## alpha-cristobalite SiO₂(101) with 4.9 surface hydroxyls per nm² present as single silanols, (dimethylamino)trimethylsilane adsorbed, supercell area of 1.63 nm²
optB88-vdW//r²SCAN+rVV10 results
remark: not checked against measurements
molecular adsorption energy (negative if bound): -1.18 eV

## HfI₄ adsorbed on amorphous Si₃N₄ with 4.3 NH₂ and 4.3 NH per nm², associative (non-dissociative) adsorption at 0.86 nm⁻²
r²SCAN+rVV10 results
remark: not checked against measurements; one small patch, and a learned potential made the glass; the surface is metastable, as it has a lower form; at best metastable, as a reacted form is lower in r2SCAN+rVV10
adsorbate binding energy E_b (more negative = stronger binding): -1.93 eV

## amorphous HfO₂ with a surface OH density of 6.7 nm⁻², surface O atom (bonded to H and Hf, and to Hf of the adsorbate; level with the adsorbate-free surface's top heavy atom; one of 2 alike) beside intact adsorbed HfI4, at a coverage of 0.84/nm²
PBEsol ΔSCF on r²SCAN+rVV10 geometries results
remark: its lab check passed, but had no case like this; one small patch, and a learned potential made the glass
O 1s XPS binding energy referred to the vacuum level of the surface before adsorption and calibrated to a single measured peak: 536.41 eV
oxygen 1s core-electron binding energy shift (ΔCEBE) from the same level in the substrate: 1.89 eV

## atomic O adsorbed on TiN(111), with a full layer of O in the places of the next N, and H on one O in three, coverage 1.08 per nm²
vdW-DF2 results
remark: not checked against measurements; an idealized termination; a bond of the surface opens
adsorbate binding energy E_b (more negative = stronger binding): -6.85 eV
adsorption energy per half O₂ molecule consumed, free O₂ as reference: -4.16 eV